compound	symmetry	case	method	remark	result	experiment
Ga₂Al₂N₃Sb	Pm	-	PBEsol	-	density of states within about 0.4 eV of the Fermi energy 0.107 states/eV per atom	-
Sb4Se3Te3	Pm	Br substituting for Te (site 1 of 3), 1 in 12	r2SCAN+D3(BJ)	doubtful: it includes the strain energy of another functional's geometry	substitution energy E_sub -0.5 eV	-
MoSSe	Pnma	-	r2SCAN+D3(BJ)-ATM	-	volume per atom 20 Å³ per atom	-
HfTaSi₄	C2/m	-	LAK	doubtful: it includes the strain energy of another functional's geometry	formation energy from the elements -0.3 eV/atom	-
BaSrTa₂O₆	P4/mmm	-	PBEsol	-	density of states within about 0.4 eV of the Fermi energy 0.242 states/eV per atom	-
(110) zinc-blende SnC surface	-	H-passivated thin film, t = 5.3 Å	PBE	-	IP 4.6 eV	-
Pb₄SO₃	-	sheet	PBE	-	EA 2.6 eV	-
(101̄0) ZnTe surface	P6₄22	film thickness 9.9 Å	HSE06@PBE	-	EA 3.6 eV	ZnTe (cubic, F-43m): electron affinity 3.53 eV (298 K)